Computed values

[DD-PBE0 on r²SCAN geometries] Y interstitial in amorphous SiOCN with an H content of 11%, in charge state +3, E_F = (E_VBM + E_CBM)/2, averaged over the most favourable site per cell (remark: not checked against measurements; the glass is a bond-switching model; the glass settled further in some cells): dissolution energy with respect to a free Y atom = -3.40 eV
[hybrid DFT (HSE06)] alpha-alumina (space group R-3c), Cu–Ca complex (Cu_{i}–Ca_{Al}), charge +2, spin 1, about C1 symmetry, nucleus: Al with 6 O at 1.80 to 1.99 Å and 1 Cu at 2.27 Å, 2.27 Å from the atom with the most spin: aluminum-27 nuclear quadrupole coupling eQV_zz/h = -1.12 MHz, EFG asymmetry parameter η = 0.48, atomic spin population (Voronoi partitioning) = -0.006 electrons, s-projected spin magnetization within the atom's PAW sphere = -0.001 electrons, p-orbital spin population in the atom's PAW sphere = -0.002 electrons, N_d↑ − N_d↓ in the atom's PAW sphere = -0.001 electrons
[HISS] HfO2 (space group Pca21), Mg on Hf's site, net spin 0 μB at charge 0 and 1 μB at charge -1 (remark: one charge is never the lowest (negative U); this method missed its lab check): transition level ε(0/1-) measured from the VBM = 2.20 eV, transition level ε(0/1-) measured down from the CBM = 4.77 eV
[HSE06 ΔSCF on r²SCAN+rVV10 geometries] α-cristobalite SiO2(101) with 4.9 Q³ silanols/nm², N atom (in C5H15N2O3Sn; bonded to 2 C and Sn; accepting an H bond from O; one of 2 alike) of the adsorbed product of the step O-SnMe(NMe2)2* + O3 → O-Sn(NMe2)2(OOOMe)* (earlier: SnMe(NMe2)3 binds at O-H and loses NMe2 as HNMe2), coverage = 0.61/nm2 (remark: not checked against measurements; the product may have lower forms): core-level N 1s binding-energy shift (relative to N bonded to 2 C and Sn in gaseous SnMe(NMe2)3) = 1.38 eV
[transition-state theory on r²SCAN+rVV10 with PBEsol's prefactor] cobalt adatom on iridium (110) (remark: this method missed its lab check on barriers; the slab's magnetism may be an artefact; the prefactor is assumed, and may be tenfold off): rate constant k_ex(25 °C) per path for exchange with a surface atom = 5.5e-08 s⁻¹, rate constant k_ex(100 °C) per path for exchange with a surface atom = 0.00048 s⁻¹, rate constant k_ex(250 °C) per path for exchange with a surface atom = 15 s⁻¹, rate constant k_ex(400 °C) per path for exchange with a surface atom = 4400 s⁻¹
[G0W0@ωB97X-D3(BJ)//ωB97X-D3(BJ)] gaseous BCl(OtBu), name: (tert-butoxo)chloroboron (remark: not checked against measurements): binding energy of the occupied level numbered 13 from the HOMO, degenerate sets counted once = 15.5 eV, binding energy of the occupied level numbered 14 from the HOMO, degenerate sets counted once = 16.2 eV, binding energy of the occupied level numbered 15 from the HOMO, degenerate sets counted once = 17.2 eV, binding energy of the occupied level numbered 16 from the HOMO, degenerate sets counted once = 20.0 eV, binding energy of the occupied level numbered 17 from the HOMO, degenerate sets counted once = 23.0 eV, binding energy of the occupied level numbered 18 from the HOMO, degenerate sets counted once = 25.5 eV
[rev-vdW-DF2//r²SCAN+rVV10] F-covered GaAs(110) at a coverage of 5.9 F atoms/nm², starting from the clean surface, removal of one surface atom as GaF3(g), surface area of 1.35 nm² per cell (remark: not checked against measurements; a rebuilt layer, which a real surface needn't reach; an upper bound): energy required for removal at the least strongly held site found, any ligands being taken from the surface = 4.05 eV
[DFT (r2SCAN)] Nb4N3 (space group I4/mmm), interstitial Zn: Zn Bader charge = -0.89 e, Zn magnetic moment = 0 Bohr magnetons, V_rel = 12.5 Å³, minimum Zn-Nb distance = 2.36 Å
[LDA on r²SCAN+rVV10 geometries] freestanding (100)-oriented tetragonal Hf0.5Zr0.5O2 (P42/nmc) thin film with a thickness of 8 cation layers, indices based on a 3.6 × 3.6 × 5.2 Å unit cell, layered Hf/Zr ordering, 1 adsorbed NH3 per face, 37 Å² surface cell (remark: not checked against measurements; it may have no barrier to the lower form; sensitive to the arrangement of H; only metastable): absolute vacuum-level difference between the two surfaces = 0.00 eV
[r²SCAN+rVV10] TiN(111) with a complete O monolayer in place of the next N and H on 33% of the O sites, reaction O-H* + AlMe3 → O-AlMe2* + CH4 (first ligand exchange), A = 0.93 nm² per surface cell: d(Al-O) of the new bond, product = 1.74 Å
[harmonic transition-state theory on r²SCAN+rVV10//rev-vdW-DF2] the reaction CH3OH* → CH3* + OH* on Ru(0001) precovered with 3.1 Me-amd per nm², 1.59 nm² cell, Me-amd: N,N'-dimethylacetamidinate (remark: the same calculation in rev-vdW-DF2 missed its lab check on clean surfaces' barriers; the barrier may be too low, as DFT didn't follow the whole path): log10 of the forward rate constant in s⁻¹ at 200 °C = -2.0, log10 of the forward rate constant in s⁻¹ at 300 °C = 0.5, log10 of the forward rate constant in s⁻¹ at 400 °C = 2.2, lg(k_rev/s⁻¹) at 300 °C, site-normalised, unit coverages = -7.5, log10 of the unblocked reaction probability per gas-surface encounter at 300 °C (no blocking by the layer) = -12.0
[r²SCAN+rVV10] polar orthorhombic (Pca21) ZrO2 with Ce on 6.25% of the cation sites, (001) film at +2% biaxial strain, one quasi-random Zr30Ce2O64 cell, lowest unconstrained path found for polarization reversal in 32 formula units: volume per cation site at the transition state = 35.57 Å³, calculated bandgap energy (at the transition state) = 2.35 eV